Crystal	Space group	Functional	Remark	Result
La3CBi	Cmmm	DFT (r2SCAN)	-	cell volume per atom 28.8 Å^3/atom
BiCsO3	Fd-3m	r²SCAN+rVV10	-	shear modulus of elasticity 50 GPa; E 128 GPa
Al8ZnPt3IrNi6Nb(1110)	Imm2	DFT (r2SCAN)	on the NbNi3IrPtZnAl4 side of (1 1 10), C next to Nb, H to Ir and Nb	r²SCAN barrier height Eb for dissociative chemisorption of gaseous CH4 0.35 eV; r2SCAN CH4* dissociation barrier 0.66 eV; transition-state (TS) energy for CH4 splitting at the r2SCAN level 0.35 eV
SnMg31O32	Pm-3m	hybrid DFT (HSE06)	-	computed energy gap including spin-orbit interaction 3.13 eV